First-principles data

Co-Pt-Al compound Co5PtAl2 (space group Amm2, no. 38) / N12 / density of electronic states g(E) within roughly 0.4 eV on either side of the Fermi level 1.280 states/eV per atom / spin polarisation in the vicinity of the Fermi level -60.14 % / maximum local spin moment 1.306 μB
V-Cr-Ir compound VCrIr6 (space group P-6m2, no. 187), iron-on-iridium substitution (site 2 of 2), 1 in 18 / DFT (r2SCAN) / density of electronic states g(E) within roughly 0.4 eV on either side of the Fermi level 0.615 states/eV per atom
PdAl3 (space group Pnma) / optB88-vdW / density of electronic states g(E) within roughly 0.4 eV on either side of the Fermi level 0.279 states/eV per atom
ordered Zr0.5Ti0.5Se1.25Te0.75 (space group P1, no. 1) / optB88-vdW / density of electronic states g(E) within roughly 0.4 eV on either side of the Fermi level 0.395 states/eV per atom
Si3GeSn2 (space group P3m1, no. 156), lead-on-silicon substitution (site 5 of 6), 1 in 18 / r2SCAN+rVV10 / density of electronic states g(E) within roughly 0.4 eV on either side of the Fermi level 0.170 states/eV per atom
Sc-Co-Cu compound Sc3CoCu2 (space group Cmmm, no. 65), tungsten-on-scandium substitution (8-fold site), 16.7% W / AM05 / density of electronic states g(E) within roughly 0.4 eV on either side of the Fermi level 0.833 states/eV per atom / total spin magnetic moment of the cell 0.000 μB / maximum local spin moment 0.000 μB
Y-Ti-Pd compound YTi2Pd9 (space group P4/mmm, no. 123), neutral titanium-on-palladium antisite defect (site 2 of 4), 24-atom cell / v2-sregTM / density of electronic states g(E) within roughly 0.4 eV on either side of the Fermi level 0.534 states/eV per atom
A15 Cr3Ge, palladium-on-germanium substitution, 12.5% Pd / TASK / density of electronic states g(E) within roughly 0.4 eV on either side of the Fermi level 0.711 states/eV per atom
Ta-Pd-Cu compound TaPd2Cu (space group I4/mmm, no. 139), neutral palladium-site vacancy, 32-atom cell / DFT (r2SCAN) / density of electronic states g(E) within roughly 0.4 eV on either side of the Fermi level 0.519 states/eV per atom
iridium indium oxide IrInO4 (space group P2_1/c, no. 14), chlorine-on-oxygen substitution (next to 2 In and 1 Ir), 1 in 16 / HISS / density of electronic states g(E) within roughly 0.4 eV on either side of the Fermi level 0.107 states/eV per atom
zirconium titanium molybdenum nitride Zr2TiMo3N6 (space group P312, no. 149), sulfur-on-nitrogen substitution, 1 in 18 / DFT-PBEsol / density of electronic states g(E) within roughly 0.4 eV on either side of the Fermi level 0.355 states/eV per atom
V-Cr-Fe compound VCr7Fe (space group Fmm2, no. 42) / DFT (r2SCAN) / density of electronic states g(E) within roughly 0.4 eV on either side of the Fermi level 0.781 states/eV per atom / spin polarisation in the vicinity of the Fermi level 26.58 % / maximum local spin moment 2.145 μB / enthalpy of mixing ΔH_mix from the I4/mmm end members VCr8 and VFe8 80.44 meV atom⁻¹
Si11C3 (space group Cm, no. 8) / DFT-PBEsol / density of electronic states g(E) within roughly 0.4 eV on either side of the Fermi level 0.192 states/eV per atom
Y8Sb3PTe4 (space group R-3m) / DFT-PBEsol / density of electronic states g(E) within roughly 0.4 eV on either side of the Fermi level 0.389 states/eV per atom
Zr-Ru-Al compound Zr5Ru6Al (space group Immm, no. 71), neutral zirconium-site vacancy (site 1 of 3), 24-atom cell / DFT (LDA) / density of electronic states g(E) within roughly 0.4 eV on either side of the Fermi level 0.570 states/eV per atom
Ca-Cu-Zn compound Ca3Cu7Zn2 (space group C2/m, no. 12), neutral copper-site vacancy (6-fold site), 36-atom cell / DFT-PBEsol / density of electronic states g(E) within roughly 0.4 eV on either side of the Fermi level 0.462 states/eV per atom
SrPdAuSi2 (space group I-4m2), Ge substituting for Si, 1 in 10 / DFT (r2SCAN) / density of electronic states g(E) within roughly 0.4 eV on either side of the Fermi level 0.407 states/eV per atom
magnesium lanthanum cobalt oxide MgLa2CoO6 (space group R-3, no. 148) / DFT-PBEsol / density of electronic states g(E) within roughly 0.4 eV on either side of the Fermi level 0.391 states/eV per atom / spin polarisation in the vicinity of the Fermi level -84.19 % / maximum local spin moment 0.737 μB
Sr-Mg-Ni-Ga compound SrMgNiGa (space group R3m, no. 160), neutral gallium-on-nickel antisite defect, 32-atom cell / HISS / density of electronic states g(E) within roughly 0.4 eV on either side of the Fermi level 0.448 states/eV per atom
chromium carbide Cr23C6 (space group Fm-3m, no. 225), cadmium-on-chromium substitution (4-fold site), 1 in 23 / DFT (LDA) / density of electronic states g(E) within roughly 0.4 eV on either side of the Fermi level 0.897 states/eV per atom
silver rhodium chloride Ag2RhCl6 (space group R-3, no. 148), neutral chlorine-site vacancy, 36-atom cell / rVV10 / density of electronic states g(E) within roughly 0.4 eV on either side of the Fermi level 0.767 states/eV per atom
magnesium rhodium nickel boride Mg2Rh5NiB2 (space group P4/mbm, no. 127), neutral hydrogen interstitial, 40-atom cell / DFT (r2SCAN) / density of electronic states g(E) within roughly 0.4 eV on either side of the Fermi level 0.454 states/eV per atom / spin polarisation in the vicinity of the Fermi level -20.76 % / total spin magnetic moment of the cell 5.362 μB / maximum local spin moment 1.030 μB
Pd-Cu-Sn compound Pd4Cu3Sn2 (space group C2/m, no. 12), neutral tin-site vacancy, 36-atom cell / BEEF-vdW / density of electronic states g(E) within roughly 0.4 eV on either side of the Fermi level 0.337 states/eV per atom
titanium sulfide Ti2S3 (space group P-31c, no. 163), neutral sulfur-site vacancy, 40-atom cell / HSEsol / density of electronic states g(E) within roughly 0.4 eV on either side of the Fermi level 0.398 states/eV per atom
Y8Bi3SbTe4 (space group R-3m, no. 166), sulfur-on-tellurium substitution (site 1 of 2), 1 in 8 / DFT (LDA) / density of electronic states g(E) within roughly 0.4 eV on either side of the Fermi level 0.424 states/eV per atom
Hf-Zr-Al compound HfZr5Al6 (space group C2/m, no. 12), middle pair / r2SCAN+SOC / density of electronic states g(E) within roughly 0.4 eV on either side of the Fermi level 0.686 states/eV per atom
La-Pd-Ag compound LaPd4Ag2 (space group I4/mmm, no. 139), neutral lanthanum-site vacancy, 28-atom cell / SOGGA (remark: doubtful: the average over energy may be far from the value at the Fermi level itself, and can even change the other way) / density of electronic states g(E) within roughly 0.4 eV on either side of the Fermi level 0.572 states/eV per atom
TiCu2Al (space group Fm-3m) / hybrid DFT (HSE06) / density of electronic states g(E) within roughly 0.4 eV on either side of the Fermi level 0.333 states/eV per atom
Pd-Ag compound Pd13Ag3 (space group Amm2, no. 38), copper-on-palladium substitution (site 5 of 7), 1 in 26 / r2SCAN+D3(BJ)-ATM / density of electronic states g(E) within roughly 0.4 eV on either side of the Fermi level 1.286 states/eV per atom
Pu4SO3F4 (space group I-42m, no. 121) / BEEF-vdW (remark: doubtful) / density of electronic states g(E) within roughly 0.4 eV on either side of the Fermi level 1.361 states/eV per atom / spin polarisation in the vicinity of the Fermi level 100 %
ordered In2.5Al0.5N2P (space group P3m1, no. 156), zinc-on-indium substitution (site 5 of 5), 20% Zn / DFT (r2SCAN) / density of electronic states g(E) within roughly 0.4 eV on either side of the Fermi level 0.141 states/eV per atom
Ca-Sc-Pt-Ga compound CaScPt2Ga2 (space group P-3m1, no. 164), hafnium-on-scandium substitution, 1 in 6 / hybrid DFT (HSE06) / density of electronic states g(E) within roughly 0.4 eV on either side of the Fermi level 0.458 states/eV per atom